Calculated properties

compound  symmetry  functional  heat of formation [eV atom⁻¹]
Zr2HS3Br3  P1, triclinic  r²SCAN+rVV10  -1.40
LiUSiO5  Cc, monoclinic  r2SCAN  -3.13
ScGeS3  R-3, rhombohedral  LDA  -1.11
MgAgSb  F-43m, cubic  r2SCAN  -0.27
GaHf2GeTe2  P-4m2, tetragonal  r2SCAN  -0.70
IrSiP  Pmn2_1, orthorhombic  vdW-DF3-opt2  -0.60
NaAlTe2  Pna21  r²SCAN+rVV10  -0.79
K2Na6Ni3Ga4  P-3m1, trigonal  r2SCAN  -0.14